1. Ir(CH$_{3}$C(CH$_{2}$)CH$_{3}$)F$_{5}$ adsorbed on IrAl(110) terminated by both Al and Ir atoms: rev-vdW-DF2 q$_{ads}$ (Bader) -1.75 e, work-function difference between the surface with and without the adsorbate, one adsorbate per 1.79 nm² -0.01 eV, highest harmonic wavenumber of the adsorbate 3083 cm⁻¹
2. Ti(NEtMe)4 adsorbed on hydroxylated α-Al2O3(0001), with 15.3 bridging OH per nm², not dissociated, surface concentration 0.73E14 cm-2: r²SCAN+rVV10 adsorbate net charge from Bader analysis 0.01 e, adsorption-induced change in vacuum level, ΔE$_{vac}$ -0.06 eV
3. atomic Al adsorbed on Al/Ni-terminated NiAl(110) precovered with 12.2 Al per nm², surface cell area 1.64 nm²: rev-vdW-DF2 (remark: the surface itself rearranges) q$_{ads}$ (Bader) -0.03 e, ΔΦ (after minus before adsorption) -0.05 eV, highest harmonic wavenumber of the adsorbate 232 cm⁻¹
4. EtCOOH adsorbed on amorphous SiO2 with 4.1 F per nm², not dissociated, surface concentration 0.69E14 cm-2: r²SCAN+rVV10 (remark: one small patch, and a learned potential made the glass; the surface is metastable, as it has a lower form) adsorbate net charge from Bader analysis 0.00 e, adsorption-induced change in vacuum level, ΔE$_{vac}$ -0.16 eV
5. CH$_{3}$O on Mo(110): rev-vdW-DF2 q$_{ads}$ (Bader) -0.62 e, work-function difference between the surface with and without the adsorbate, one adsorbate per 1.12 nm² -0.48 eV, highest harmonic wavenumber of the adsorbate 3017 cm⁻¹
6. CH3C(C)C adsorbed on Rh(111): rev-vdW-DF2 q$_{ads}$ (Bader) -0.56 e, work-function difference between the surface with and without the adsorbate, one adsorbate per 1.01 nm² -0.46 eV, highest harmonic wavenumber of the adsorbate 3027 cm⁻¹
7. TiN(111) with 1 ML NH on the next N sites and adsorbed PCl$_{3}$, not dissociated, surface concentration 1.08E14 cm-2: r²SCAN+rVV10 (remark: an idealized termination) adsorbate net charge from Bader analysis -0.06 e, change in surface work function due to the adsorbate 0.07 eV
8. ZnEt2 adsorbed on β-Si3N4(0001) with 6.0 F and 6.0 NH per nm², not dissociated, surface concentration 0.67E14 cm-2: r²SCAN+rVV10 adsorbate net charge from Bader analysis 0.04 e, adsorption-induced change in vacuum level, ΔE$_{vac}$ -0.06 eV